gas-phase dissociative ionization e⁻ + GeCl2(SMe2) → GeCl2 + Me2S⁺ + 2 e⁻ / ωB97M-V//ωB97X-D3(BJ) (remark: not checked against measurements) / thermochemical threshold energy at 0 K: 9.35 eV
vapor-phase elimination of atomic F from LaF3 to give LaF2 / PBE0-D3(BJ)//ωB97X-D3(BJ) (remark: not checked against measurements) / bond dissociation energy at 0 K: 6.51 eV
transition state of the gas-phase oxidative addition Pt(CH3)2(cod) + CH4 → PtH(CH3)3(cod), singlet path; cod: 1,5-cyclooctadiene / ωB97X-D3(BJ) / C-H distance (breaking bond): 1.57 Å / C-H Mayer bond order (breaking bond): 0.38 / Pt-C distance (forming bond): 2.21 Å / Pt-C Mayer bond order (forming bond): 0.67 / Pt-H distance (forming bond): 1.61 Å / Pt-H Mayer bond order (forming bond): 0.53
Sb in place of one Ir atom in the top plane of the stepped Ir(211) surface / rev-vdW-DF2 (remark: this method missed its lab check on pure metals) / substitution energy (Sb taken from gaseous SbH3 minus 3/2 H2, Ir returned to solid Ir): -3.85 eV / segregation energy (from the like site 4.6 Å deep, negative if this site is favored): -3.82 eV
F/H-terminated AlN(10-10) (one F per surface Al, one H per surface N), etch step *AlF + *NH + HCl(g) → *AlF-Cl + *NH-H (HCl splitting its H-Cl bond over AlF and NH), 0.93 nm² slab model / RPBE//r2SCAN+rVV10 (remark: not checked against measurements) / activation barrier (from the adsorbed state): 2.48 eV / transition-state energy (relative to the separated reactants): 2.49 eV / reverse barrier: 0.18 eV
lanthanum ruthenium silicide (LaRuSi3) (I4mm, no. 107), at the r2SCAN equilibrium geometry / r2SCAN + Boltzmann transport with a constant relaxation time (remark: this method missed its lab check on Hall coefficients for a constant mean free path) / ordinary weak-field Hall coefficient at 295 K (negative if electron-like) (field along a): 1.06 ×10⁻¹⁰ m³/C / ordinary weak-field Hall coefficient at 295 K (negative if electron-like) (field along c): 1.73 ×10⁻¹⁰ m³/C / ordinary weak-field Hall coefficient at 295 K (negative if electron-like) (averaged over directions): 1.29 ×10⁻¹⁰ m³/C
methylated amorphous SiO2 (a model of SiOCH), with 2.8 Si-CH3 and 1.4 OH per nm², carrying the product of O-H* + Ru(EtCp)(dmpd) → O-Ru(EtCp)* + Hdmpd, reaction Ru(EtCp)* + H2 → RuH(EtCp)* + H* (with that H on an atom that held the fragment), 1.45 nm² cell, gas at 10 Pa / transition-state theory on HSE06-D3(BJ)//r2SCAN+rVV10 (remark: not checked against measurements; one patch of a glass that a learned potential made; the precursor's own reaction is doubtful; the product can fall back, so it assumes a further step that takes 1 s; the slab may have a lower form) / log10 of the net rate per site in s⁻¹, ignoring competing reactions (150 °C): -14.9 / log10 of the net rate per site in s⁻¹, ignoring competing reactions (250 °C): -14.0 / log10 of the net rate per site in s⁻¹, ignoring competing reactions (350 °C): -13.4 / log10 of the net rate per site in s⁻¹, ignoring competing reactions (450 °C): -13.0
ordered In0.75Al0.25As (P-43m, no. 215), interstitial P atom (P(i)), ordered structure, atoms exchanged with the bulk elements / DFT-HSE06 (remark: a lower state may be missing; not checked against measurements) / formation energy with Fermi level in mid gap: 2.54 eV / most stable charge with Fermi level in mid gap: 1 e / formation energy with Fermi level at valence band top (charge +1): 2.02 eV / formation energy with Fermi level at valence band top (charge 0): 2.86 eV
H at an interstitial site in amorphous In-Ga oxide (In:Ga = 3:1 at. ratio), charge: -1, H–In bonds: 1.81 Å and 2.07 Å, nearest O to H: 2.52 Å / DFT-r2SCAN (remark: a learned potential made the glass; this method's wavenumbers just missed their lab check) / highest harmonic wavenumber of H: 1535 cm-1 / Bader charge of H: -0.43 e
4H-SiC(0001)/Al2O3 interface structure, O atom (bonded to 1 Si at 1.67 Å and 3 Al at 1.94 to 2.19 Å; 0.8 Å into the amorphous Al2O3 from the interface at the Si face (0001) of 4H-SiC) in a stack / DFT-HSE06 (remark: one small model of the interface) / intrinsic-atomic-orbital (IAO) charge of O (ground state): -0.84 e
wurtzite GaN (P63mc), interstitial N, net spin 1 μB at charge +2 and 2 μB at charge +1 / HSE06 + one-dimensional multiphonon theory (remark: other routes probably dominate; such values missed their lab check badly, and real capture can be far faster) / direct multiphonon capture cross-section at 300 K (electron capture at charge +2): 3.5e-22 cm² / direct multiphonon capture cross-section at 150 K (electron capture at charge +2): 1.6e-23 cm² / direct multiphonon capture cross-section at 450 K (electron capture at charge +2): 5.4e-21 cm² / direct multiphonon capture coefficient at 300 K (electron capture at charge +2): 9.2e-15 cm³/s / activation energy of the capture cross-section near 300 K (electron capture at charge +2): 0.16 eV
diamond cubic Si (Fd-3m, no. 227), Zn–O complex (Zn(Si)–O(i)), most favourable atomic arrangement for each defect charge / DFT-HSE06 (remark: a charge isn't stable at this strain) / transition level above the valence band top at a hydrostatic volume change of -1.5% (0/-1): 1.032 eV / transition level above the valence band top at -2% biaxial strain in the (001) plane in the most favourable orientation (0/-1): 1.147 eV / transition level above the valence band top at -1% strain under uniaxial stress along [110] in the most favourable orientation (0/-1): 1.055 eV
the reaction CHNH2* → CHNH* + H* on Cu(111) / harmonic transition-state theory on rev-vdW-DF2 (remark: this method missed its lab check on barriers) / log10 of the forward rate constant in s⁻¹ (200 °C): 3.3 / log10 of the forward rate constant in s⁻¹ (300 °C): 5.0 / log10 of the forward rate constant in s⁻¹ (400 °C): 6.2 / log10 of the backward rate constant in s⁻¹ (300 °C, per site at unit coverages): 5.3
solid Ni(C6H14NO)2 (C6H14NO has SMILES CN(C)C(C)(C)C[O-]), molecular crystal, space group Pbca, 4 formula units per primitive cell / rev-vdW-DF2 (remark: this method missed its lab check on differences between like compounds) / change in zero-point energy on sublimation: -3.3 kJ/mol
perovskite SrTiO3 with 1 Ba for Sr in 4 formula units, (111) film at +2% biaxial strain, space group Pm, pseudocubic axes a ≤ b ≤ c / DFT-PBEsol (remark: not checked against measurements; for one orientation of the dopants) / lattice constant a: 3.954 Å / lattice constant b: 3.961 Å / lattice constant c: 3.961 Å / volume per formula unit: 62.01 Å³ / mean bond angle at the anions that join octahedra: 171.9 degrees / largest deviation of a cell angle from 90°: 1.1 degrees
non-crystalline In–Ga–Zn oxide with [In]:[Ga]:[Zn] = 1:1:4, Zn atom (neighbours O at 1.97, 1.97, 2.03 and 2.06 Å; nearest metal In at 3.07 Å), quenched structure 2, no defects / r2SCAN ΔSCF (remark: not checked against measurements; a learned potential made the glass) / core-level Zn 2p binding-energy shift (relative to its element's mean in the defect-free film): 0.19 eV
isolated slab with 6 metal-atom layers built from bulk antipolar Pbca HfO2 in the (001) orientation, 2 adsorbed H2O per face per 52 Å² surface unit cell, indices based on a 10.0 × 5.2 × 5.0 Å unit cell / r2SCAN+rVV10 (remark: not checked against measurements; sensitive to the arrangement of H) / mean bond length of OH bound to 2 cations (at the face with the lower vacuum level): 2.18 Å / mean Bader charge of OH bound to 2 cations (at the face with the lower vacuum level): -0.69 e
low-density amorphous InGaZnO4 (4.75 g/cm³), O atom (neighbours In at 2.01 Å (which has 5 O), In at 2.09 Å (6 O), In at 2.11 Å (6 O)), quenched structure 6, no defects / LAK ΔSCF on r2SCAN geometries (remark: not checked against measurements; a learned potential made the glass) / core-level O 1s binding-energy shift (relative to its element's mean in the defect-free film): -0.12 eV
the aqueous cleavage of the Si-N bond of SiF-NH at a corner of the cage Si4(NH)6, whose other corners bear H (a cluster model of silicon nitride) by water, 3 further explicit waters, in pure water, associative path / ωB97M-V/SMD//B3LYP-D4 (remark: this method missed its lab check; ωB97M-V's Si-N barriers are far below those from measured etch rates) / gas-phase electronic part of the Gibbs energy barrier at 25 °C: 64.5 kJ/mol / continuum solvation part of the Gibbs energy barrier at 25 °C: -35.9 kJ/mol / zero-point part of the Gibbs energy barrier at 25 °C: 0.6 kJ/mol / thermal enthalpy part of the Gibbs energy barrier at 25 °C: -2.2 kJ/mol / entropic (-TΔS) part of the Gibbs energy barrier at 25 °C: 49.6 kJ/mol
the reaction OH* → H* + O* on Co/Si-terminated CoSi(100) / RPBE//rev-vdW-DF2 / activation barrier from the adsorbed reactant: 1.21 eV
SiHF2 on Si-terminated CoSi2(111) / rev-vdW-DF2 / shortest bond from adsorbate Si to surface Co: 2.32 Å / shortest bond from adsorbate Si to surface Si: 2.88 Å / F-Si bond length within the adsorbate: 1.62 Å / Si-H bond length within the adsorbate: 1.50 Å
the reaction Mo(NH)I2* → MoNI2* + H* on Mo/N-terminated β-Mo2N(001) / harmonic transition-state theory on optB88-vdW//rev-vdW-DF2 (remark: the same calculation in rev-vdW-DF2 missed its lab check on barriers; the program warned about an electronic state) / log10 of the forward rate constant in s⁻¹ (200 °C): 0.6 / log10 of the forward rate constant in s⁻¹ (300 °C): 2.8 / log10 of the forward rate constant in s⁻¹ (400 °C): 4.3
amorphous In-Ga oxide (In:Ga = 2:1), O atom (bonded to 3 In at 2.03 to 2.12 Å), defect-free, quenched sample 1 / HSE06 on r2SCAN geometries (remark: such values missed their lab check; a learned potential made the glass) / quadrupole coupling C_Q of ¹⁷O: 5.35 MHz
Ru (P63/mmc), free-standing 0.99 nm diameter [0001] nanowire, 24 atoms per repeat / PBEsol on rescaled r2SCAN geometries (remark: functionals differ widely on its moments) / density of states at the Fermi level: 1.99 states/(eV atom)